Compound & Space group & System & Theory & Remark & Result \\
\hline
a-In–Ga–Zn–O with cation ratio In:Ga:Zn = 3:2:1 & - & O atom (bonded to 2 In and 1 Ga at 1.85 to 2.17 Å), pristine, quenched model 6 & LAK on r²SCAN geometries & such values missed their lab check; a learned potential made the glass & C_Q(¹⁷O) 4.64 MHz \\
Ga vacancy near the interface of SiO2 on the polar faces of GaN & - & GaN (000-1) N-face against SiO2, interface 2, 1.2 Å into GaN, site bonded to 4 N & HSE06 & one site in one model & spin-only total magnetic moment of the supercell, charge state +4 1 μ_B; shortest distance between N atoms on opposite sides of the vacancy, charge state +4 1.26 angstrom; largest atomic Hirshfeld spin population, on N, charge state +4 0.78 μ_B \\
BN & - & recoiling B atom, hexagonal BN structure, atom with 3 N neighbours, 192 atoms at 0 K, lattice from r2SCAN+rVV10, recoil direction [0.37 -1 0.63 0.62] (58° from a bond), passing 0.6 Å from the N atom 4.1 Å along the path, one run with a 39.1 eV recoil & r²SCAN molecular dynamics & - & PE at 22.89 fs, referenced to the perfect lattice 24.34 eV; PE at 35.22 fs, referenced to the perfect lattice 29.60 eV; PE at 51.01 fs, referenced to the perfect lattice 30.71 eV; PE at 77.38 fs, referenced to the perfect lattice 26.21 eV; PE at 114.76 fs, referenced to the perfect lattice 24.81 eV; PE at 171.68 fs, referenced to the perfect lattice 23.86 eV \\
a-In–Ga–Zn–O with cation ratio In:Ga:Zn = 2:1:2 & - & In atom (bonded to 5 O; 3.70 Å from the defect) at an O vacancy (charge 0; the missing O was bonded to 2 In, 1 Ga and 1 Zn; nearest metals Zn at 1.5 Å, Ga at 1.6 Å, In at 2.7 Å, In at 2.7 Å and Zn at 3.2 Å) & r2SCAN & not checked against measurements; a learned potential made the glass; with the core hole its sign may differ & initial-state indium 1s core-electron binding energy minus its mean value in the film without defects -0.09 eV; ΔE_B(In 1s, initial state) with respect to the same site in the defect-free cell 0.15 eV \\
atomic I adsorbed on the Al-terminated (110) surface of D0₂₃ ZrAl3 & - & supercell area of 1.47 nm² & rev-vdW-DF2 & not checked against measurements; the surface itself rearranges; at best metastable in rev-vdW-DF2; may be far too high, as forms that rebuild the surface were set aside & adlayer formation energy per adsorbate at 7.5/nm², with gas-phase I2 as the reference state -1.40 eV \\
a-In–Ga–Zn–O with cation ratio In:Ga:Zn = 1:3:2 & - & O atom (bonded to 2 Ga and 1 Zn; 3.36 Å from the defect) at interstitial H (charge -1; as a hydroxyl; nearest metals Ga at 2.5 Å, Zn at 2.5 Å, Zn at 2.6 Å, Ga at 2.7 Å and In at 2.9 Å) & r2SCAN & such values missed their lab check; a learned potential made the glass; metals trap two of the electrons, and in HSE06 such forms are almost never as stable as charge +1; includes a lasting rearrangement of the glass & C_Q(¹⁷O) 4.42 MHz; EFG tensor asymmetry 0.76 \\
gallium zinc oxide (amorphous, 1 Ga per 2 Zn) & - & Zn atom (bonded to 3 O; 2.56 Å from the defect) at interstitial H (charge -1; as a hydroxyl; nearest metals Ga at 2.4 Å, Zn at 2.4 Å, Zn at 2.5 Å, Zn at 2.6 Å and Zn at 2.7 Å) & LAK on r²SCAN geometries & such values missed their lab check; a learned potential made the glass; metals trap two of the electrons, and in HSE06 such forms are almost never as stable as charge +1 & zinc-67 quadrupolar coupling C_Q -13.2 MHz \\
cubic tantalum nitride (TaN) & Fm-3m & cleavage on the (110) plane, a cut that shares one atomic plane's atoms between the two sides, with N outermost on one side and Ta on the other, reconstructed in a cell of 3.11 × 8.79 Å & r2SCAN & not checked against measurements; in r2SCAN the structure is unstable, or nearly so, even before it's strained; may depend on the slab's thickness; r2SCAN probably overstates the clean faces' magnetism; the clean faces are a reconstruction, which may need heat to form; the slab may have begun to change phase, so it may depend on the thickness; the slab has begun to turn into another phase & work of cleavage into two relaxed surfaces with the energetically most favourable structure found at the r2SCAN level 1.915 J/m2 \\
reaction Sc(N(CH3)2)3(g) + 1/2 Si2H6(g) → ScSi(s) + 3 CH3NCH2(g) + 3 H2(g) & - & - & RPBE//rev-vdW-DF2 & this method missed its lab check, putting depositions too far uphill & ZPE-uncorrected reaction energy (electronic energies only) 2.36 eV; Gibbs reaction energy at 200 °C, all gases at 1 bar each -0.92 eV; Gibbs reaction energy at 300 °C, all gases at 1 bar each -1.50 eV; Gibbs reaction energy at 400 °C, all gases at 1 bar each -2.07 eV \\
product complex (PC) for the ligand exchange VOCl3(g) + AlI3(g) → VOCl2I(g) + AlClI2(g) & - & 2S+1 = 1 & ωB97X-D3(BJ) & - & V-Cl bond length (bond that breaks during the reaction) 3.68 angstrom; V-Cl Mayer bond order (bond broken by the reaction) 0.05; Al-I bond length (bond that breaks during the reaction) 4.08 angstrom; Al-I Mayer bond order (bond broken by the reaction) 0.00; V-I bond distance (bond that forms during the reaction) 2.41 angstrom; MBO of the V–I bond that forms in the reaction 1.46 \\
CHC* → C2* + H* on Al/Cu-terminated η2-CuAl(001) (axes b < c < a) & - & - & rev-vdW-DF2 & not checked against measurements & energy change of the surface reaction, each species adsorbed on its own 0.29 eV \\
amorphous In-Ga-Zn oxide (In:Ga:Zn = 3:1:2) & - & In atom (with a share of the trapped electrons; neighbours O at 2.10, 2.14, 2.21 and 2.22 Å; nearest metal Zn at 3.10 Å; 1.92 Å from the defect) at an O vacancy (charge 0; the missing O was bonded to 3 In; nearest metals In at 1.9 Å, In at 1.9 Å, In at 2.3 Å, Zn at 3.5 Å and Zn at 3.5 Å) & r2SCAN & not checked against measurements; a learned potential made the glass; with the core hole its sign may differ & initial-state indium 1s core-electron binding energy minus its mean value in the film without defects 0.37 eV; ΔE_B(In 1s, initial state) with respect to the same site in the defect-free cell 0.52 eV \\
amorphous Si2N2O with 1.7 NH2, 3.4 OH and 3.4 NH per nm² & - & reaction NH2* + MeOH → OMe* + NH3 (surface group's replacement), 1.18 nm² cell & transition-state theory on RPBE//r²SCAN+rVV10 & not checked against measurements; a more strongly bound state lies off this path; its edge-sharing tetrahedra may be unusually reactive; one patch of a glass that a learned potential made; the gas binds more strongly elsewhere, from where a barrier would be higher & lg(k/s⁻¹) for passage over the barrier from the adsorbed state at 100 °C -5.6; lg(k/s⁻¹) for passage over the barrier from the adsorbed state at 200 °C -1.8; lg(k/s⁻¹) for passage over the barrier from the adsorbed state at 300 °C 0.6; lg(k/s⁻¹) for passage over the barrier from the adsorbed state at 400 °C 2.4 \\
single O adatom on bare CoSi2(111), ending in a Si-Co-Si trilayer & - & - & RPBE & the same calculation in r2SCAN+rVV10 missed its lab check on barriers & lowest-barrier direction's hop activation energy 0.487 eV \\
monoclinic ZrO2 & P21/c & Nb on Zr's site next to a vacancy of O, charge -2, spin 1/2, on the O site with 4 Zr at a mean 2.21 Å, about C1 symmetry, nucleus: Zr with 6 O at 2.08 to 2.26 Å, 3.2 Å from the atom with the most spin & r²SCAN on HSE06 geometries & - & local spin population from Voronoi analysis -0.001 electrons \\
V substituted at the Ru position in non-crystalline Ru70Ta30 & - & average over sites & r2SCAN & not checked against measurements; a learned potential made the glass & energy of substitution with V and Ru chemical potentials taken from the bulk elements -0.38 eV \\